DFT results

Ca1 Cd1 Sb2 Zn1 [P3m1] / PET-MAD-S 1.6 (machine-learned potential) / ΔE_f -0.6 eV per atom